Simulation summary

manganese thiogallate [P-3m1] by rVV10 (remark: not the ground state) -> ΔE_f -0.74 eV/atom
Ba2Ti13O22 [Cmce] by r2SCAN meta-GGA -> ΔE_f -3.24 eV/atom
IAtCl2 [P-1] by r²SCAN+D3(BJ) -> ΔE_f -0.39 eV/atom
UAg2Ge2 [I4/mmm] by SevenNet-0 (machine-learned potential) -> ΔE_f -0.02 eV/atom
Cs3MoO3H3 [R3] by TM (remark: doubtful: it includes the strain energy of another functional's geometry) -> ΔE_f -1.20 eV/atom
Cs2RbVOF5 [I4mm] by SCAN+rVV10 (remark: doubtful: it includes the strain energy of another functional's geometry) -> ΔE_f -3.15 eV/atom
Pt5CuP [P4/mmm] by DFT (PBEsol) -> ΔE_f -0.26 eV/atom
Cd3BeS3Se [P4/mmm] by PET-MAD-S 1.6 (machine-learned potential) -> ΔE_f -0.53 eV/atom
lithium peroxide [P63/mmc], input structure: wurtzite (B4) by MACE-MPA-0 (machine-learned potential) -> ΔE_f -1.11 eV/atom; vs observed: Li2O2 (hexagonal, P63/mmc): formation enthalpy -636 kJ/mol
Ba3Nb2TiO9 [P-3m1] by GAM -> ΔE_f -2.52 eV/atom
Sr2TeI2 [R-3m] by r²SCAN+rVV10 -> ΔE_f -2.13 eV/atom
V3Mo2 [R-3m] by DFT (PBEsol) -> ΔE_f -0.12 eV/atom
Hf4Si2CN [P-3m1] by optB88-vdW -> ΔE_f -1.07 eV/atom
C14H14Cl2N2OZn [P-1] by r²SCAN+D3(BJ) -> ΔE_f -0.25 eV/atom
MoNi3Ge2Si2 [Amm2] by DFT-LDA (remark: doubtful: it includes the strain energy of another functional's geometry) -> ΔE_f -0.23 eV/atom
TaTi3SiC2 [Cmcm] by r²SCAN+SOC -> ΔE_f -0.89 eV/atom